With r²SCAN+rVV10, we obtain for Ru2VMg (110) [P4/mmm, #123] (6.3 Å film) (remark: doubtful: it includes the strain energy of another functional's geometry) a specific surface energy of 2.68 J/m^2. Calculations on Ru5TiSi4 (110) [P4/mmm, #123] (8.3 Å film) with r²SCAN+SOC (remark: doubtful: it includes the strain energy of another functional's geometry) yield a specific surface energy of 1.85 J/m^2. Calculations on the (100) surface of SrIrCoB2 [I-4m2] (3.7 Å film) with HSE06 (remark: doubtful: it includes the strain energy of another functional's geometry) yield a specific surface energy of 1.92 J/m^2. With MS-PBEl, we obtain for the (10-10) surface of HfNb2C3 [P-3m1] (5.5 Å film) (remark: doubtful: it includes the strain energy of another functional's geometry) a specific surface energy of 3.57 J/m^2. Calculations on the (110) surface of Li2BrI [I-42d] (4.3 Å film) with HSE06 yield a specific surface energy of 0.12 J/m^2. With r2SCAN, we obtain for NbZr5C6 (010) [C2/m, #12] (4.9 Å film) a specific surface energy of 3.46 J/m^2. Calculations on WTaGe2Si2 (110) [P4/mmm, #123] (6.9 Å film) with HSE12s+SOC (remark: doubtful: it includes the strain energy of another functional's geometry) yield a specific surface energy of 2.24 J/m^2. Calculations on NbTa2 (100) [I4/mmm, #139] (8.2 Å film) with HISS+SOC (remark: doubtful: it includes the strain energy of another functional's geometry) yield a specific surface energy of 2.66 J/m^2. Calculations on the (010) surface of BeCuGaSe3 [Cm] (7.7 Å film) with r2SCAN yield a specific surface energy of 0.41 J/m^2. Calculations on Al4Ni2Co (100) [C2/m, #12] (13.1 Å film) with WC (remark: doubtful: it includes the strain energy of another functional's geometry) yield a specific surface energy of 1.78 J/m^2. With SevenNet-l3i5 (machine-learned potential), we obtain for IrFe5 (010) [Cmmm, #65] (4.3 Å film) a specific surface energy of 3.23 J/m^2. With HSE06, we obtain for PdScSi (11-20) [P-6m2, #187] (6.3 Å film) (remark: doubtful: it includes the strain energy of another functional's geometry) a specific surface energy of 1.71 J/m^2. With r2SCAN, we obtain for LaMgSi2 (110) [I41/amd, #141] (6.0 Å film) a specific surface energy of 1.06 J/m^2. Calculations on Hf3O (11-20) [P6322, #182] (5.5 Å film) with HSE06 (remark: doubtful: it includes the strain energy of another functional's geometry) yield a specific surface energy of 2.48 J/m^2. Calculations on IrTiSr (100) [P4/nmm, #129] (10.7 Å film) with SCAN+rVV10 (remark: doubtful: it includes the strain energy of another functional's geometry) yield a specific surface energy of 1.37 J/m^2. Calculations on the (11-20) surface of ZrIrAs [P-6m2] (6.5 Å film) with PET-MAD-S 1.6 (machine-learned potential) yield a specific surface energy of 1.61 J/m^2. With r²SCAN-L, we obtain for rocksalt gallium telluride (001) (17.4 Å film) a specific surface energy of 0.14 J/m^2. Calculations on RuHfSi (010) [Pnma, #62] (8.1 Å film) with PBEsol yield a specific surface energy of 2.75 J/m^2. Calculations on HfNH (110) [F-43m, #216] (5.2 Å film) with PBEsol yield a specific surface energy of 1.73 J/m^2. Calculations on the (010) surface of Ag2HgGeSeTe3 [Cm] (8.9 Å film) with optB88-vdW (remark: doubtful: it includes the strain energy of another functional's geometry) yield a specific surface energy of 0.44 J/m^2. With r2SCAN, we obtain for GaZnAgS3 (010) [Cm, #8] (9.5 Å film) a specific surface energy of 0.42 J/m^2. Calculations on InAu4Ca5 (110) [P4/mmm, #123] (10.1 Å film) with PBEsol yield a specific surface energy of 0.69 J/m^2. Calculations on ordered In0.8Ga0.2P (100) [I-4, #82] (18.3 Å film) with PBEsol yield a specific surface energy of 0.98 J/m^2. Calculations on Ti2GeN (11-20) [R-3m, #166] (6.0 Å film) with r2SCAN yield a specific surface energy of 1.86 J/m^2.